Computed values

At the HSE level, GePN₃ (space group P2₁, No. 4) shows a calculated lowest direct bandgap of 5.52 eV.